MnS$_{2}$, sheet | HISS | electron affinity χ 5.16 eV
Mg6YAg4 (space group P-6m2), neutral Mg vacancy (13-fold site), 33-atom cell, from the pure elements | DFT (r2SCAN) (remark: doubtful) | energy of formation 1.27 eV
AuGa$_{5}$Te$_{8}$ (space group C2, no. 5), neutral Te$_\text{i}$ defect, 56 atoms per supercell | DFT (r2SCAN) | maximum change in position of a host atom 1.013 Å
MgLaPt (space group P4/nmm, no. 129), Au$_\text{Pt}$ defect, substitution level 1/8 | optB88-vdW (remark: doubtful: it includes the strain energy of another functional's geometry) | substitution energy E$_{sub}$ 0.90 eV